Simulation summary

| compound | case | method | remark | ΔH(298 K) relative to separated reactants [kJ/mol] |
|---|---|---|---|---|
| reactant complex for gas-phase oxidative addition of H2O to CuCl to give CuH(OH)Cl | multiplicity: singlet | r²SCAN-D4//ωB97X-D3(BJ) | not checked against measurements | -124.1 |
| the product complex of the gas-phase ligand exchange In(CH3)3 + SiCl4 → In(CH3)2Cl + SiCl3CH3 | singlet | ωB97M-V//ωB97X-D3(BJ) | not checked against measurements | -120.9 |
| entrance-channel complex of the gas-phase Pt(CH2CHCH2)2 + Zn(C2H5)2 → Pt(CH2CHCH2)(C2H5) + Zn(CH2CHCH2)(C2H5) exchange reaction | multiplicity: singlet | PW6B95-D3(BJ)//ωB97X-D3(BJ) | not checked against measurements | -35.3 |
| In(CH3)2I···Al(CH3)I2 product complex formed by gas-phase ligand exchange between In(CH3)3 and AlI3 | multiplicity: singlet | ωB97M-V//ωB97X-D3(BJ) | not checked against measurements | -165.5 |